Simulation summary

DFT (PBEsol) run on WYAs3 in No. 11 finished: volume = 29 Å³/atom
rev-vdW-DF2 run on CuPb2O2Cl2 in No. 139 finished: density of states within about 0.2 eV of the Fermi level = 0.151 states/eV per atom